{"compound": "Mg5PdSn", "space_group": "P4/mmm, #123", "method": "r²SCAN", "E_f [eV/atom]": -0.34}
{"compound": "TiPtS3Te", "space_group": "P3m1, #156", "method": "r²SCAN", "remark": "doubtful: it includes the strain energy of another functional's geometry", "E_f [eV/atom]": -0.90}
{"compound": "SrInO6I", "space_group": "P312, #149", "method": "PET-MAD-S 1.6 (machine-learned potential)", "remark": "without LO-TO splitting", "maximum zone-center phonon frequency (no LO-TO splitting) [cm-1]": 688}
{"compound": "TiPtCuAl", "space_group": "F-43m, #216", "method": "GGA-PBEsol", "V/N [Å3/atom]": 14.1}
{"compound": "CdBeZn2S4", "space_group": "R3m, #160", "method": "GGA-PBEsol", "static dielectric constant κ": 9.2}
{"compound": "Sn2SiGe2", "space_group": "R3m, #160", "system": "P = 2 GPa", "method": "HSE", "V/N [Å3/atom]": 26.1}
{"compound": "ScAlN2", "space_group": "P-4m2", "method": "PET-OMat-S+D3(BJ) (machine-learned potential)", "V/N [Å3/atom]": 12.3}
{"compound": "Ti2CuAl3", "space_group": "Cmmm, #65", "method": "GGA-PBEsol", "E_f [eV/atom]": -0.40}
{"compound": "Pd5SnSe2", "space_group": "I4/mmm, #139", "system": "biaxially strained by -3% in the (001) plane", "method": "rVV10", "remark": "without LO-TO splitting", "maximum zone-center phonon frequency (no LO-TO splitting) [cm-1]": 224}
{"compound": "CdO", "space_group": "R3m", "system": "+2% uniaxial strain along [0001], other dimensions held", "method": "HSE", "calculated direct band gap [eV]": 1.050, "strain energy [meV atom⁻¹]": 2.739, "axial stress under uniaxial loading (tensile positive) [GPa]": 2.703, "measured": "unstrained CdO (rocksalt, Fm-3m): smallest direct gap 2.3 eV (optical band gap)"}
{"compound": "InAl2BN4", "space_group": "P-42m", "system": "+2.4% uniaxial strain along [001]", "method": "r²SCAN", "cell parameter a [Å]": 4.349, "lattice constant c [Å]": 4.376, "density [g/cm^3]": 4.727, "average nearest-neighbor distance ⟨d_NN⟩ [Å]": 1.784, "d_min(N–first shell) [Å]": 1.670, "d_max from N to its first coordination shell [Å]": 1.670}
{"compound": "1T-TiS2", "system": "uniaxial strain ∥ [11-20]: -1%", "method": "r²SCAN+D3(BJ)", "mean strain normal to the load axis [%]": 0.193}
{"compound": "C54-TiSi2", "system": "uniaxial strain ∥ [100]: +1.2%", "method": "optB86b-vdW", "DOS within ~0.2 eV of E_F [states/eV per atom]": 0.371}
{"compound": "Ge4Te7Se", "space_group": "P3m1, #156", "method": "GGA-PBEsol", "B_0 [GPa]": 56}
{"compound": "Ti2CAs", "space_group": "P6_3/mmc, #194", "method": "BEEF-vdW", "E_f [eV/atom]": -0.89}
{"compound": "WMo3Se4Te4", "space_group": "P3m1, #156", "method": "rVV10", "V/N [Å3/atom]": 23.8}
{"compound": "VWC", "space_group": "P31m", "method": "r²SCAN+SOC", "E_f [eV/atom]": -0.37}
{"compound": "La4Pd3O8", "space_group": "I4/mmm, #139", "system": "biaxially strained by -0.8% in the (001) plane", "method": "r²SCAN+SOC", "calculated band gap [eV]": 0.00}
{"compound": "Au2Bi2O2SSe", "space_group": "P4mm, #99", "method": "rVV10", "remark": "without LO-TO splitting", "maximum zone-center phonon frequency (no LO-TO splitting) [cm-1]": 396}
{"compound": "MnVCo6Ga4", "space_group": "C2/m, #12", "method": "PBEsol+SOC", "DOS within ~0.4 eV of E_F [states/eV per atom]": 0.653, "highest spin magnetic moment among all atomic sites [μB]": 2.908, "highest atom-resolved orbital moment m_L in absolute value [μB]": 0.021}
{"compound": "Nb8Hf", "space_group": "I4/mmm, #139", "method": "LDA", "V/N [Å3/atom]": 17.5}
{"compound": "HfScIn", "space_group": "P4/nmm", "method": "HSE", "E_f [eV/atom]": -0.25}
{"compound": "Hg2SiTe4", "space_group": "I-42m", "method": "LDA", "m_h* (harmonic average over directions) [m_0]": 0.175, "G_H [GPa]": 13.64, "E_VRH [GPa]": 35.60, "elastic constant C11 [GPa]": 47.31, "elastic constant C12 [GPa]": 17.48}
{"compound": "La6SbAs3Se2", "space_group": "C2", "system": "on the lattice of Y6SbAs3Se2", "method": "HSE", "calculated band gap [eV]": 0.00}